Simulation summary

r2SCAN+rVV10 with HSE06 band edges predicts that monolayer α-In2Se3 (tetrahedral In down) on RuAl(110) (remark: the sheet didn't stay whole; this method failed a lab check: a barrier's change between two contacts, against spectra) has an n-type barrier height of 0.132 eV and a p-type barrier height of 1.41 eV.
r2SCAN+rVV10 with HSE06 band edges predicts that cubic YB₆(110) on top of monoclinic InGa₃N₄(010) [wurtzite (11-20)] (remark: this method failed a lab check: a barrier's change between two metals on one substrate) has an n-type barrier height of 0.580 eV and a p-type barrier height of 1.61 eV.